DFT results

Co₃Pt₃Ni₂ (Pmm2, #25) / LAK / net spin moment 1.12 μ_B/atom